1. InSc<sub>3</sub>N<sub>4</sub> in No. 215: SCAN+rVV10 mixing energy relative to InN and ScN in the F-43m structure -1.369 meV per atom